Computed values

We ran DFT-r2SCAN on the (110) surface of VPd2Au2 (I4/mmm) (3.9 Å film) and found that its mean nearest-neighbour (NN) spacing is 2.617 Å, its geometric slab thickness excluding atomic radii is 2.047 Å and its shortest interatomic distance is 2.448 Å.

We ran DFT-r2SCAN on the SnZnYb(10-10) surface (P63mc) (film thickness 8.0 Å) and found that its mean nearest-neighbour (NN) spacing is 2.855 Å, its geometric slab thickness excluding atomic radii is 6.874 Å and its shortest interatomic distance is 2.737 Å.

We ran DFT-r2SCAN on the Sn4AuSb3(110) surface (Pmn21) (film thickness 12.0 Å) and found that its mean nearest-neighbour (NN) spacing is 2.714 Å, its geometric slab thickness excluding atomic radii is 11.20 Å and its shortest interatomic distance is 2.611 Å.

When the VB3(001) surface (C2/m) (film thickness 16.5 Å) is calculated with DFT-r2SCAN, the mean nearest-neighbour (NN) spacing is 1.838 Å, the geometric slab thickness excluding atomic radii is 14.85 Å and the shortest interatomic distance is 1.702 Å.